Compound, Symmetry, System, Theory, Remark, Result
gas-phase reaction CH3CH2N(CH3)CH3 → CH3CH2NCH3 + CH3, -, -, a collision-limit estimate on PBE0-D3(BJ) with Lindemann falloff, not checked against measurements, "log10 of an upper bound on the rate constant in s⁻¹ (300 °C, in 100 Pa of N2) -9.1"
bare Mo(110), -, "one impact of a neutral 50 eV Ar atom, incident along the normal, on a line that passes 1.56 Å from Mo at the top and 1.68 Å from Mo at the top, slab at 0 K, at the moment of the greatest force on the projectile", r²SCAN+rVV10 on r²SCAN geometries, "not checked against measurements; one trajectory, not a mean", potential energy (relative to the slab at rest and the projectile far away) 28.99 eV
Al, "Fm-3m, #225", "randomly distributed substitutional Ar on Al sites, 2.9 per 100 lattice sites", PBEsol, many defects may have changed form on relaxing, density of states at the Fermi level 0.42 states/(eV atom)
F adatom on Al/Ir-terminated IrAl(110) with 15.6 Al per nm² preadsorbed, -, 1.02 nm² cell, RPBE//rev-vdW-DF2, the same calculation in rev-vdW-DF2 missed its lab check on clean surfaces; the surface itself rearranges, adsorption energy (negative if bound) -5.22 eV; change in adsorption energy from the clean surface (positive if weaker) -1.10 eV
amorphous In-Zn oxide (In:Zn = 1:2), -, "O atom (bonded to 1 In and 3 Zn at 1.96 to 2.13 Å), defect-free, quenched sample 6", r²SCAN with semicore states, such values missed their lab check; a learned potential made the glass, quadrupole coupling C_Q of ¹⁷O 3.50 MHz
Zn on the Sn site with a neighbouring S vacancy in a free-standing 1T-SnS2 monolayer, -, -, HSE06, "such sites, shapes and spins missed their lab check", "net spin moment (charge +2) 0.0 μB; distance from the Zn atom to its nearest neighbour, S (charge +2) 2.33 Å; Bader charge of the Zn atom (charge +2) 0.96 e; net spin moment (charge +1) 1 μB; distance from the Zn atom to its nearest neighbour, S (charge +1) 2.33 Å; Bader charge of the Zn atom (charge +1) 0.96 e"
amorphous In-Ga-O with In:Ga = 1:5, -, "O atom (bonded to 1 In and 2 Ga; 3.01 Å from the defect) at interstitial H (charge -1; as H on metal; nearest metals Ga at 1.6 Å, Ga at 1.9 Å, Ga at 2.6 Å, Ga at 2.9 Å and Ga at 3.0 Å)", r2SCAN, such values missed their lab check; a learned potential made the glass; usually not the lowest form at this charge, quadrupole coupling C_Q of ¹⁷O 6.09 MHz; field-gradient asymmetry η 0.74
Ga replacing As near the interface between an Al2O3 overlayer and cation-terminated In0.5Ga0.5As(001), -, "5.0 Å into the In0.5Ga0.5As from interface 1, the upper cation-terminated (001) face of In0.5Ga0.5As against Al2O3, at a site bonded to 2 Ga + 2 In", HSE06, one site in one model, "net spin moment (charge state -2) 0.00 μB; length of the Ga atom's shortest bond, to Ga (charge state -2) 2.394 Å; intrinsic atomic orbital (IAO) charge of the Ga atom (charge state -2) -0.46 e"
V2N, "P-31m, #162", silicon diffusing interstitially, PBEsol on r²SCAN geometries, not checked against measurements, migration barrier (within the (001) plane) 1.96 eV; migration barrier (in all three dimensions) 2.82 eV; solution energy at the highest saddle (against bulk Si) 5.99 eV
HfZrO4, Pc, "Al on Zr's site next to W on Hf's site, polar orthorhombic phase, Hf and Zr in alternate (001) planes, charge +2, spin 1/2, about C1 symmetry, nucleus: W with 7 O at 1.83 to 2.20 Å, part of the defect, 3.27 Å from the atom with the most spin", r²SCAN on HSE06 geometries, -, net spin on the atom (in its Voronoi cell) -0.002 electrons
amorphous SiO2 with 1.4 × 10¹⁴ free OH groups/cm², -, "etch step (*O)SiF3 + H2O(g) → *OH + SiF3(OH)(g) (H2O breaking the last Si-O back bond; once the site has reacted with 2 HF), at the Si that starts bonded to F at 1.56, F at 1.57, F at 1.58 and O at 1.59 Å, whose 1.59 Å bond breaks, 1.45 nm² cell", HSE06-D3(BJ)//r²SCAN+rVV10, "r2SCAN+rVV10 missed its lab check on barriers; a higher saddle may lie on the way; one patch of a glass that a learned potential made; one site of one small amorphous model; the surface is metastable, as it has a lower form", activation barrier (from the adsorbed state) 1.09 eV; transition-state energy (relative to the separated reactants) 0.55 eV; reverse barrier (from the adsorbed products) 0.92 eV
rutile TiO2 with 3 Ti replaced by P and 1 by Li in a supercell of 16 formula units, -, "lowest arrangement found, stress-free, space group P1, the ideal rutile cell's axes a ≤ b", PBEsol on r²SCAN+rVV10 geometries, not checked against measurements; the rutile cell can't hold a distortion that may lower it, mean Born effective charge of Ti along a 5.24 e; mean Born effective charge of Ti along b 5.28 e; mean Born effective charge of Ti along c 6.67 e; mean Born effective charge of Li along a 1.22 e; mean Born effective charge of Li along b 1.32 e; mean Born effective charge of Li along c 1.35 e
amorphous In-Ga-O with In:Ga = 1:2, -, "In atom (with a share of the trapped electrons; neighbours O at 2.09, 2.14 and 2.22 Å; nearest metal In at 2.83 Å; 1.82 Å from the defect) at an O vacancy holding one H (charge -1; as H on metal; the missing O was bonded to 2 In and 2 Ga; nearest metals In at 1.8 Å, Ga at 2.0 Å, In at 2.1 Å, Ga at 2.5 Å and Ga at 3.7 Å)", HSE06 ΔSCF on r²SCAN geometries, "not checked against measurements; a learned potential made the glass; metals trap two of the electrons, and in HSE06 such forms are almost never as stable as charge +1; without the cell's charged background, about 0.2 eV higher per unit of positive charge", core-level In 3d binding-energy shift (relative to its element's mean in the defect-free film) -0.67 eV
GaAl3P4, P-43m, "Be on Ga's site, an ordered alloy, with the pure elements as reservoirs", HSE06, not checked against measurements, formation energy with Fermi level in mid gap 0.64 eV; most stable charge with Fermi level in mid gap -1 e; formation energy with Fermi level at valence band top (charge -1) 1.80 eV
adsorbate-free anatase TiO2(101), -, "reaction N2H4 → NHNH2* + H* (dissociative adsorption), 1.16 nm² cell", transition-state theory on RPBE//r²SCAN+rVV10, r2SCAN+rVV10 missed its lab check on barriers; a higher saddle may lie on the way, "log10 of the rate of crossing the barrier in s⁻¹ (from the gas at 1 Torr, per free site, 300 °C) -3.6; log10 of the rate of crossing the barrier in s⁻¹ (from the gas at 1 Torr, per free site, 400 °C) -2.9; log10 of the rate constant of crossing the barrier in s⁻¹ (from the adsorbed state, 100 °C) -2.2; log10 of the rate constant of crossing the barrier in s⁻¹ (from the adsorbed state, 200 °C) 0.8; log10 of the rate constant of crossing the barrier in s⁻¹ (from the adsorbed state, 300 °C) 2.8; log10 of the rate constant of crossing the barrier in s⁻¹ (from the adsorbed state, 400 °C) 4.1"
"H2 adsorbed on Si(111), with one Cl on each top Si atom", -, "coverage 0.87 per nm², intact", r²SCAN+rVV10, -, net Bader charge on the adsorbate 0.00 e; vacuum level shift on adsorption 0.00 eV
decomposition of CH2* to CH* + H* over Al/Rh-terminated RhAl(110) in the presence of coadsorbed Al(CH3) (5.9 nm⁻²), -, 1.01 nm² cell, rev-vdW-DF2, "this method missed its lab check on clean surfaces' barriers; the surface itself rearranges; only an estimate, as no saddle converged", "activation barrier from the adsorbed reactant 1.48 eV; energy of the transition state less that on the clean surface, both relative to the gas 1.53 eV"
SiH4* → SiH3* + H* on the Ni-terminated (100) surface of δ-Ni2Si (b < a < c setting) with 2.9 PF3/nm² preadsorbed, -, 1.05 nm² cell, rev-vdW-DF2, "this method missed its lab check on clean surfaces' barriers; the layer rearranges into a higher form than its reference, and a lower one may exist", reverse activation barrier from the separately adsorbed products 0.28 eV
[Pt(NH3)3(H2O)]2+ = [Pt(NH3)3(OH)]+ + H+ (aqueous), -, -, r²SCAN-D4/SMD//B3LYP-D4 with 12 explicit outer waters, the same calculation in ωB97M-V/SMD missed its lab check; the method's mean absolute error on like measurements is 2.6 log units, pKa at 25 °C 0.6
interstitial H near the interface of HfSiO4 on Si(001), -, "0.2 Å into the amorphous HfSiO4 from interface 1, the upper (001) face of Si against HfSiO4, bonded to 1 Si at charge +1, bonded to 1 Si at charge -1", HSE06, one site in one model; its rebonding leaves an atom further out short of a bond, "net spin moment (charge state 0) 1 μB; length of the H atom's shortest bond, to Si (charge state 0) 1.485 Å; intrinsic atomic orbital (IAO) charge of the H atom (charge state 0) -0.07 e; largest Hirshfeld spin of one atom, on Si (charge state 0) 0.50 μB"
gaseous AlC6H20PSi2 in the saturated vapor over solid Al3(C6H18PSi2)3H6 (C6H18PSi2 has SMILES C[Si](C)(C)[P-][Si](C)(C)C), -, "molecular crystal, space group P63", r²SCAN-D4//rev-vdW-DF2, "the same calculation in rev-vdW-DF2 missed its lab check on differences between like compounds; melting and decomposition are ignored; this method overstates metal-organics' vapor pressures, on average over tenfold", mole fraction (at the temperature where the vapor pressure is 1 Torr) 1.8e-06
reaction CH3OH* → CH3* + OH* on Ru(0001) precovered with 1.9 (MeCp) per nm², -, 1.59 nm² cell, rev-vdW-DF2, -, C-O distance in the transition state (breaking bond) 2.11 Å; magnitude of the transition state's imaginary frequency (rigid slab) 451 cm-1; net Bader charge on the adsorbate in the transition state -0.40 e; zero-point correction to the forward barrier -0.17 eV
"chlorinated α-Al2O3(0001), with 5.1 terminal Cl and 5.1 bridging OH per nm²", -, "etch step *AlCl + HF(g) → *AlCl-F + H (on 1 O) (HF splitting its H-F bond), 1.37 nm² cell", rev-vdW-DF2//r²SCAN+rVV10, not checked against measurements; the saddle may be that of another motion, activation barrier (from the adsorbed state) 0.28 eV; transition-state energy (relative to the separated reactants) -0.18 eV; reverse barrier 0.23 eV
"amorphous mixed oxide of indium, gallium and zinc in the atomic proportions 1:1:2", -, "O atom (bonded to 1 In and 3 Zn at 1.87 to 2.16 Å), defect-free, quenched sample 7", r²SCAN with semicore states, such values missed their lab check; a learned potential made the glass, quadrupole coupling C_Q of ¹⁷O 2.07 MHz
gas-phase dissociative ionization e⁻ + SbCl2(OtBu) → SbCl(OtBu)⁺ + Cl + 2 e⁻, -, -, CCSD(T)//ωB97X-D3(BJ), not checked against measurements, thermochemical threshold energy at 0 K 10.83 eV
an extra Sn atom in amorphous Ta3N5, -, "charge +2, Fermi level at mid-gap, mean over cells' lowest sites", DD-PBE0 on r²SCAN geometries, not checked against measurements; a learned potential made the glass, solution energy (against a free Sn atom) -3.81 eV
NbAl3, I4/mmm, "D022 structure, in compression along [001], other stresses relaxed", r2SCAN, -, volume change (at 0.8% compressive strain) -0.6 %; volume change (at 2% compressive strain) -1.4 %; volume change (at 4% compressive strain) -2.7 %; volume change (at 6% compressive strain) -3.9 %; volume change (at 8% compressive strain) -5.0 %; volume change (at 10% compressive strain) -5.9 %
rhombohedral YOF, R-3m, Cr on Y's site, r2SCAN, -, "local moment on the Cr atom (charge +2, in its PAW sphere) 0.93 μB; local moment on the Cr atom (charge +1, in its PAW sphere) 1.81 μB; local moment on the Cr atom (charge 0, in its PAW sphere) 2.62 μB; local moment on the Cr atom (charge -1, in its PAW sphere) 3.27 μB; local moment on the Cr atom (charge -2, in its PAW sphere) 2.92 μB"
"Ge dangling bond with two Ge and one Si back-bond near the SiO2/Si0.25Ge0.75(001) interface, the Si0.25Ge0.75 relaxed", -, "0.5 Å into the Si0.25Ge0.75 from interface 2, total charge -1, reaction: Ge-H + H in a bond of the channel → bare Ge + H2", HISS + transition-state theory with a kT/h prefactor, one path at one site in one model; the bonds that change differ from those named; the same calculation in HSE06 missed its lab check, log10 of the zero-point-corrected forward rate per second (at 125 °C) -3.2; log10 of the zero-point-corrected forward rate per second (at 400 °C) 3.6
amorphous In-Ga-Zn oxide (In:Ga:Zn = 1:2:1), -, "Ga atom (bonded to 4 O; 3.85 Å from the defect) at an O vacancy with one H 3.9 Å away (charge -1; as H on metal; the missing O was bonded to 2 Ga and 1 Zn; the metals nearest to the vacant site are Ga at 1.3 Å, Ga at 2.1 Å, In at 2.1 Å, Ga at 3.3 Å and Ga at 3.4 Å)", LAK on r²SCAN geometries, "such values missed their lab check; a learned potential made the glass; metals trap two of the electrons, and in HSE06 such forms are almost never as stable as charge +1", quadrupole coupling C_Q of ⁷¹Ga 11.4 MHz
ferroelectric orthorhombic HfO2, -, "oxygen vacancy next to titanium replacing hafnium, charge -2, spin 1, on the O site with 4 Hf at a mean 2.18 Å, about C1 symmetry, nucleus: Hf with 7 O at 2.05 to 2.23 Å, 3.5 Å from the atom with the most spin", DD-PBE0 on HSE06 geometries, the electron may be partly the host's own, net spin on the atom (in its Voronoi cell) 0.004 electrons
GaN, -, "lithium at an interstitial site next to iron replacing gallium, charge 0, spin 2, about Cs symmetry, nucleus: Ga with 4 N at 1.91 to 1.96 Å, 3.15 Å from the atom with the most spin, mean of 2 alike", PBEsol on HSE06 geometries, -, quadrupole coupling eQVzz/h of ⁶⁹Ga -7.47 MHz; net spin on the atom (in its Voronoi cell) 0.011 electrons